{"compound": "reaction of the silicon oxynitride model cluster Si(OSiH3)2(NH2)-NHSiH3 with H3PO4 and H3O⁺ in water to break the Si–N bond", "system": "3 additional explicit water molecules, 1 M preassociated etchant, associative pathway", "method": "ωB97M-V/SMD//B3LYP-D4", "remark": "this method missed its lab check", "free energy of the pre-reaction complex with respect to the isolated reactants at 25 °C [kJ mol⁻¹]": -12.7, "activation free energy from the separated reactants to the first transition state (Si–O bond formation) at 25 °C [kJ mol⁻¹]": -2.3, "ΔG of the first intermediate (adduct) vs. separated reactants at 25 °C [kJ mol⁻¹]": -15.8, "free energy of the hydrogen-transfer transition state TS2 with respect to the isolated reactants at 25 °C [kJ mol⁻¹]": -11.6, "free energy of intermediate 2 (an adduct) with respect to the isolated reactants at 25 °C [kJ mol⁻¹]": -40.7, "TS3 free energy vs. free reactants (Si-N bond rupture, 25 °C) [kJ mol⁻¹]": -21.8}
{"compound": "H interstitial in 1:1:1 (In:Sn:Zn) amorphous In-Sn-Zn oxide", "system": "-1 charge state, Sn–OH–In hydroxyl, d(Sn–O) = 2.12 Å, d(In–O) = 2.22 Å, d(H···O) = 2.13 Å to the next O", "method": "r²SCAN", "remark": "a learned potential made the glass; this method's wavenumbers just missed their lab check", "ω(O-H), harmonic stretch [cm^-1]": 3549, "O–H distance [Å]": 0.978, "Bader charge of the hydrogen atom [e]": 0.60}
{"compound": "C_i near the a-Al2O3/a-InGa3Zn2O8 interface", "system": "0.8 Å into the amorphous InGa3Zn2O8 from interface 2, bonded to 1 Ga + 2 O at charge +2, bonded to 1 Ga + 1 In + 1 O at charge 0", "method": "HSE06", "remark": "one site in one model; this method missed its lab check", "isotropic C-13 hyperfine coupling of the atom with the most spin at charge state +1 [MHz]": -18.4}
{"compound": "bond-breaking step CH3CH2OH* → CH3CH2O* + hydrogen adatom on ruthenium (0001) with a preadsorbed CO density of 9.8 nm⁻²", "system": "in-plane cell area 1.02 nm²", "method": "harmonic transition-state theory on rev-vdW-DF2", "remark": "this method missed its lab check on clean surfaces' barriers; the barrier may be too high, as the path starts above the reactants' lowest state", "decadic logarithm of the forward rate coefficient in s⁻¹ at 200 °C": 3.7, "decadic logarithm of the forward rate coefficient in s⁻¹ at 300 °C": 5.4, "decadic logarithm of the forward rate coefficient in s⁻¹ at 400 °C": 6.5, "base-10 logarithm of the per-site reverse rate constant in s⁻¹ at 300 °C and unit coverages": 1.5}
{"compound": "m-HfO2", "system": "pair made of a Lu-on-Hf substitution and a Nb-on-Hf substitution (LuHf–NbHf), charge +1, spin 1/2, about C1 symmetry, nucleus: Hf with 7 O at 2.06 to 2.18 Å, 2.16 Å from the atom with the most spin", "method": "HSE06", "integrated spin magnetization in the atom's Voronoi volume [electrons]": -0.013, "atomic p spin population ρp (PAW sphere) [electrons]": -0.001, "d-orbital spin population in the atom's PAW sphere [electrons]": -0.013}
{"compound": "interstitial C near the interface of nitrided SiO2 on the polar faces of 4H-SiC", "system": "0.6 Å into the amorphous SiO2 from interface 2, the C face, (000-1), of 4H-SiC against nitrided SiO2, bonded to 1 C + 1 O at charge +2, bonded to 1 C + 1 O + 1 Si at charge -2", "method": "HISS", "remark": "one site in one model; includes a wider rearrangement of the stack; the defect moves or rebonds away from this site; the same calculation in HSE06 missed its lab check", "disproportionation energy U_eff for 2 D^q → D^(q+1) + D^(q−1), q = 0 [eV]": 3.44, "disproportionation energy U_eff for 2 D^q → D^(q+1) + D^(q−1), q = -1 [eV]": 1.35}
{"compound": "CoCl2 adsorbed on the Si-terminated CoSi2(111) surface precovered with 16.1 Si atoms/nm²", "system": "in-plane cell area 1.12 nm²", "method": "RPBE//rev-vdW-DF2", "remark": "the same calculation in rev-vdW-DF2 missed its lab check on clean surfaces; it may split as it lands", "adsorption energy E_ads (negative = bound) [eV]": -2.25, "E_ads − E_ads(clean surface), positive if weaker [eV]": 0.11}
{"compound": "clean Ir(111) surface", "system": "O atom (in C10H9Co2O4; bonded to C; O-C 1.17 Å; one of 2 alike) of reacted dicobalt hexacarbonyl tert-butylacetylene (split into C10H9Co2O4 (on Ir), 2 × CO (on Ir) and H (on Ir)), surface coverage 0.63 nm⁻²", "method": "RPBE ΔSCF on r²SCAN+rVV10 geometries", "remark": "not checked against measurements; other products may be lower", "ΔEB(O 1s) + Φ(adsorbate-free surface), relative to gaseous Co2(CO)6(HC≡CtBu), O bonded to C [eV]": -3.04}
{"compound": "short-circuited Mo(110)/ZrO2(001)/Mo(110) capacitor with a polar Pca2_1 film", "system": "8 cation planes thick, bcc Mo strained to fit the film, abrupt single-domain model, polarization counted from cubic fluorite, with 1/2 O added for each outermost cation at its top interface, polarized toward the top interface, planes counted from the interface that the polarization points away from", "method": "r²SCAN+rVV10", "remark": "not checked against measurements", "layer-resolved out-of-plane cation–anion polar shift (cation layer 2) [Å]": 0.27, "layer-resolved out-of-plane cation–anion polar shift (cation layer 3) [Å]": 0.28, "layer-resolved out-of-plane cation–anion polar shift (cation layer 4) [Å]": 0.29, "layer-resolved out-of-plane cation–anion polar shift (cation layer 5) [Å]": 0.29, "layer-resolved out-of-plane cation–anion polar shift (cation layer 6) [Å]": 0.29, "layer-resolved out-of-plane cation–anion polar shift (cation layer 7) [Å]": 0.29}
{"compound": "CuAu-ordered GaAlAs2", "space_group": "P-4m2", "system": "Fe on Al's site, an ordered alloy", "method": "HSE06", "nearest-neighbor Fe-As distance (charge state 0) [Å]": 2.44, "magnitude of the Fe displacement from its lattice site for defect charge 0 [Å]": 0.01, "nearest-neighbor Fe-As distance (charge state -1) [Å]": 2.46, "magnitude of the Fe displacement from its lattice site for defect charge -1 [Å]": 0.01}
{"compound": "clean (10-10) facet of AlN", "system": "ordered monolayer of the carboxylic acid C7H6O2 (R-COOH → RCOO* + H*, R = phenyl, H* on a surface anion), molecular coverage 2.59 nm⁻², 2 per periodic cell", "method": "optB88-vdW on rev-vdW-DF2 geometries", "remark": "not checked against measurements", "reaction energy per molecule relative to the uncoated surface and gas-phase molecules (negative = favorable) [eV]": -5.02}
{"compound": "4H-SiC", "system": "pair made of antisite C on the Si sublattice and a F-on-C substitution (CSi–FC), hk configuration, Si(h) and C(k) sites, total magnetic moment 0 μ_B for q = +1 and 1 μ_B for q = 0", "method": "HISS", "remark": "may be a broken-symmetry spin state", "mass-weighted displacement ΔQ between charge states +1 and 0 [amu^½ Å]": 4.93, "maximum atomic displacement between charge states +1 and 0 [Å]": 0.80}
{"compound": "diamond cubic Si", "system": "pair made of substitutional S and substitutional Zn (SSi–ZnSi), charge +1, spin 1/2, about Cs symmetry, nucleus: Zn with 3 Si at 2.34 to 2.41 Å and 1 S at 2.59 Å, part of the defect, 2.41 Å from the atom with the most spin", "method": "r²SCAN on HSE06 geometries", "remark": "probably depends on the cell's size; the isotropic part lacks core polarization", "isotropic part of the zinc-67 hyperfine coupling [MHz]": -13.1, "⁶⁷Zn anisotropic hyperfine constant b (A∥ = a + 2b) [MHz]": 8.07}
{"compound": "a layer of atomic H on the Si-terminated ZrSi2(021) surface", "system": "axes c < a < b, 9.8 H atoms/nm²", "method": "r²SCAN+rVV10 on rescaled rev-vdW-DF2 geometries", "remark": "the same calculation in rev-vdW-DF2 missed its lab check on pure metals", "average adsorption energy per hydrogen atom relative to ½ H2(g), exothermic adsorption negative [eV]": -0.22}
{"compound": "rutile TiO2 supercell (16 formula units) with 2 Sc and 1 Mo substituting for Ti atoms", "system": "lowest-energy arrangement found, fully relaxed cell, space group Fmm2, ideal rutile cell axes a ≤ b, monodomain at 0 K, strain held fixed", "method": "r²SCAN+rVV10 with PBEsol's Born charges and ε∞", "remark": "this method missed its lab check; the rutile cell can't hold a distortion that may lower it; a very soft mode makes the permittivity uncertain along one axis; functionals disagree over twofold along one direction; functionals give different space groups; the cell is polar, so this may be a frozen ferroelectric's response; undoped rutile TiO2 comes out much too soft", "smallest principal static dielectric constant εs,min": 123, "intermediate principal value of the static permittivity tensor": 439, "maximum static dielectric eigenvalue ε_max": 520}
{"compound": "Si:Mg (Fd-3m, [Mg] = 7.7×10²⁰ cm⁻³, 1.56% of Si sites)", "system": "non-SOC calculation, ordered array of neutral impurities, host at its undoped r2SCAN lattice constants", "method": "HSE06 on r²SCAN geometries", "remark": "not checked against measurements; its carriers are neither clearly free nor bound; the valence band edge is ill-defined", "energy shift on doping of the lowest component of the split valence band maximum in the minority-spin channel [eV]": -0.330, "minority-spin spectral weight of the lowest level of the split valence band edge [%]": 56, "dopant-induced shift ΔE of the second-lowest sublevel of the minority-spin valence-band edge [eV]": 0.734, "spectral weight of the next-to-lowest minority-spin level formed by the splitting of the top of the valence band [%]": 42}
{"compound": "atomic H adsorbed on Mo(321) precovered with 3.0 (CH3)3CN per nm²", "system": "1.67 nm² cell", "method": "optB88-vdW//rev-vdW-DF2", "remark": "the same calculation in rev-vdW-DF2 missed its lab check on clean surfaces; the layer has a lower arrangement that the search missed; the search may have missed a lower arrangement of the layer; the clean surface's cell may differ in width", "E_ads − E_ads(clean surface), positive if weaker [eV]": -0.09}
{"compound": "[Cu(NO3)(OH)(H2O)4]⁰(aq)", "system": "octahedral, doublet, ligand bound by 1 O; ligand, in any protonation state: nitrate", "method": "B3LYP-D4/C-PCM with no outer waters", "harmonic wavenumber of the highest-frequency mode [cm^-1]": 3843}
{"compound": "anatase TiO2", "space_group": "I41/amd", "system": "N on O's site, net spin 1 μB at charge 0 and 0 μB at charge -1", "method": "r²SCAN", "remark": "one charge is never the lowest (negative U); such energies were too low in their lab check", "vertical emission energy for radiative electron capture at charge state 0 [eV]": 0.50, "vertical photoionisation energy for electron release from charge state -1 [eV]": 2.46}
{"compound": "Ga2O3", "space_group": "C2/m, No. 12", "system": "brittle cleavage parallel to the (-201) crystallographic plane, β-gallia structure, a > c > b, β = 104°, cleavage between two adjacent gallium planes separated by 1.07 Å", "method": "r²SCAN", "remark": "on a k-mesh that may miss the band edges", "calculated bandgap at a rigid opening displacement of 0.15 Å [eV]": 2.88, "calculated bandgap at a rigid opening displacement of 0.3 Å [eV]": 2.75, "calculated bandgap at a rigid opening displacement of 0.45 Å [eV]": 2.59, "calculated bandgap at a rigid opening displacement of 0.6 Å [eV]": 2.29, "calculated bandgap at a rigid opening displacement of 0.8 Å [eV]": 1.82, "calculated bandgap at a rigid opening displacement of 1.05 Å [eV]": 1.29}
{"compound": "B-Nb2O5", "system": "P-on-Nb substitution (PNb)", "method": "DD-RSH-CAM", "(0/2−) charge transition level below the CBM [eV]": 0.35}
{"compound": "amorphous In-Zn oxide (In:Zn = 1:2)", "system": "O atom (bonded to 1 In and 3 Zn; 3.40 Å from the defect) at an O vacancy holding two H (charge 0; as two H on metals; the missing O was bonded to 2 In and 1 Zn; nearest metals Zn at 1.8 Å, In at 1.9 Å, In at 2.4 Å, In at 3.1 Å and Zn at 3.6 Å)", "method": "r²SCAN", "remark": "not checked against measurements; a learned potential made the glass; with the core hole its sign may differ", "O 1s XPS binding energy shift (initial-state approximation) referenced to the mean of all O sites in the defect-free film [eV]": 0.49, "O 1s BE shift (initial state only, same atom, defective minus pristine) [eV]": 0.32}
{"compound": "low-density amorphous SiO2", "system": "reaction Si-O + NH3 → Si-NH2 + H-O of one molecule with one Si-O bond, one typical bond, r = 1.63 Å, θ(Si–O–Si) = 127°, nearest neighbors of attacked Si: 4 O, of leaving O: 2 Si", "method": "PBE0-D3(BJ) on r²SCAN+rVV10 geometries", "remark": "barely checked against measurements; the glass is a bond-switching model; probably about 0.2 eV too low, to judge by coupled cluster on molecules", "transition-state energy relative to the gas-phase molecule and pristine glass [eV]": 1.90}
{"compound": "CH3CC on aluminum-terminated D0₂₃-structured ZrAl3(110)", "method": "rev-vdW-DF2", "adsorbate net charge from Bader charge analysis [e]": -2.24, "ΔΦ_ads at an area of 1.47 nm² per adsorbate [eV]": -0.15, "maximum harmonic vibrational wavenumber of the adsorbate [cm^-1]": 2985}
{"compound": "Al(EtCp)Cl2 adsorbed on Al/Ru-terminated RuAl(110)", "method": "rev-vdW-DF2", "remark": "an adsorbate's ring lies on the surface, and has nearly left its metal", "vibrational zero-point energy change accompanying adsorption [eV]": -0.08, "adsorbate net charge from Bader charge analysis [e]": -0.52, "ΔΦ_ads at an area of 1.77 nm² per adsorbate [eV]": -0.37, "maximum harmonic vibrational wavenumber of the adsorbate [cm^-1]": 3076}
{"compound": "Si4O5N2 on Si(001)", "system": "Si dangling bond (backed by three Si, a model of the Pb1 centre) with Al in place of the Si near the interface, 1.1 Å into the Si from interface 2", "method": "TASK", "remark": "one site in one model; one charge is only metastable; the same calculation in HSE06 missed its lab check", "ε(+1/0) − E_VBM, Si [eV]": -0.47}
{"compound": "ferroelectric LiNbO3", "space_group": "R3c", "system": "In on Li's site", "method": "DD-RSH-CAM", "(2+/+) charge transition level below the CBM [eV]": 1.06}
{"compound": "five-coordinate site of ScF3(100)", "system": "ligand transfer F* + BCl3 → Cl* + BFCl2, which hands Cl to a top Sc atom (originally bonded to 5 F; already with 2 Cl in place of as many F), surface area of 1.62 nm² per cell", "method": "RPBE//r²SCAN+rVV10", "remark": "not checked against measurements; other bonds change too", "ΔEr from isolated reactants to desorbed products [eV]": -0.41, "energy change from the separated reactants to the products as adsorbed, desorption not included [eV]": -0.65, "reaction energy of the product desorption step [eV]": 0.23}
{"compound": "Al(CH3)Cl2 on θ-CuAl2(101), Al/Cu termination", "method": "detailed balance with unit sticking on rev-vdW-DF2", "remark": "this method missed its lab check on binding energies", "log₁₀ of the desorption rate coefficient in s⁻¹ at 200 °C": 2.6, "log₁₀ of the desorption rate coefficient in s⁻¹ at 300 °C": 5.0, "log₁₀ of the desorption rate coefficient in s⁻¹ at 400 °C": 6.7}
{"compound": "rhombohedral LaAlO3", "space_group": "R-3c, No. 167", "system": "Ga-on-Al substitution (GaAl)", "method": "r²SCAN with HSE06 band edges", "only thermodynamically stable charge state [e]": 0.00}
{"compound": "a-In–Ga–Zn–O with cation ratio In:Ga:Zn = 1:2:1", "system": "O atom (bonded to 1 In, 1 Ga and 1 Zn; 2.85 Å from the defect) at an O vacancy holding two H (charge +2; as one H on metal and a hydroxyl; the missing O was bonded to 2 In, 1 Ga and 1 Zn; nearest metals Zn at 2.0 Å, In at 2.2 Å, In at 2.3 Å, Ga at 2.5 Å and In at 3.4 Å)", "method": "LAK on r²SCAN geometries", "remark": "such values missed their lab check; a learned potential made the glass", "¹⁷O NMR quadrupolar coupling parameter C_Q [MHz]": 5.06}
{"compound": "tetragonal BaTiO3 (001) (space group P4mm) grown on SrO-terminated SrRuO3(001) and capped by SrO-terminated SrMoO3(001), in short circuit", "system": "17 cation planes thick, ending in TiO2, cubic perovskite SrRuO3 and cubic perovskite SrMoO3 strained to fit the film, abrupt single-domain model, polarized away from the top interface, reached by spontaneous reversal from the opposite polarity, planes counted from the interface that the polarization points away from", "method": "r²SCAN+rVV10", "remark": "not checked against measurements", "local density of states at the Fermi energy in cation plane 1 [per eV per cation]": 0.076, "local density of states at the Fermi energy in cation plane 2 [per eV per cation]": 0.0011, "local density of states at the Fermi energy in cation plane 3 [per eV per cation]": 0.0040, "local density of states at the Fermi energy in cation plane 4 [per eV per cation]": 4.8e-05, "local density of states at the Fermi energy in cation plane 5 [per eV per cation]": 0.00025, "local density of states at the Fermi energy in cation plane 6 [per eV per cation]": 2.9e-06}